Simulation summary

compound	symmetry	case	theory	remark	density of states within about 0.4 eV of the Fermi energy [states/eV per atom]
orthorhombic SrCuO$_{2}$	-	Ag$_\text{Sr}$ center, on 1 of 8 sublattice sites	r2SCAN+D3(BJ)-ATM	-	0.164
ZrFeCoIn	F-43m	-	SCAN	doubtful: the average over energy may be far from the value at the Fermi level itself, and can even change the other way	0.417
Ge2Si5C	P3m1	neutral Ge-on-Si antisite (site 2 of 5), 32-atom cell	BEEF-vdW	-	0.074
Ti$_{2}$RhNiSb$_{2}$	R3m	-	r2SCAN	-	0.850
CaPdPtGe$_{2}$	I$\bar{4}$m2	V$_\text{Ge}^{0}$ center, 25-atom supercell	optB88-vdW	-	0.450
NiAl	I41/amd	Zn substituting for Al, 1 in 18	PBEsol	-	0.299
Nb3Sb	Pm-3n	neutral Sb vacancy, 32-atom cell	r2SCAN	-	0.881
CaCuAs	I4$_{1}$md	Cu$_\text{As}^{0}$ center, 30-atom supercell	SOGGA	-	0.321
VMoTaO$_{6}$	P$\bar{4}$2$_{1}$m	-	WC	-	0.320
TaCu$_{2}$Al	P4/mmm	Al$_\text{Cu}^{0}$ center, 32-atom supercell	r2SCAN+SOC	-	0.418
Zr$_{2}$CuAs$_{4}$	P$\bar{4}$m2	P$_\text{As}$ center (site 1 of 3), on 1 of 16 sublattice sites	vdW-DF3-opt1	-	0.273
Hf3Ti2VN6	P3m1	neutral N vacancy (site 4 of 6), 48-atom cell	PBEsol	doubtful: the cells may differ in a second way, such as a distortion that only some of them made, so their differences needn't come from the stated change	0.415